crystal & symmetry & method & K/μ & v$_l$ [km/s] & shear wave velocity [km/s] & average speed of sound [km/s] & Θ$_D$ [K] & κ$_L$,min [W/(m K)] \\
\hline
Sr2LaFe3O9 & P-3m1 & r2SCAN+U & 1.75 & 7.14 & 4.07 & 4.52 & 594 & 1.7 \\